{"formula": "MgCd₇SSe₇", "sg": "P3m1, #156", "case": "-1.5% biaxial (0001) strain at constant perpendicular cell length", "xc": "r2SCAN+SOC", "energy difference ΔE with respect to the unstrained lattice [meV per atom]": 4.784, "average of the two in-plane principal stresses (tension taken as positive) [GPa]": -1.875}
{"formula": "ZrNi₂Si₂", "sg": "I4/mmm, #139", "case": "-2.25% biaxial (110) strain at constant perpendicular cell length", "xc": "HSE", "computed band gap E_g [eV]": 0.00}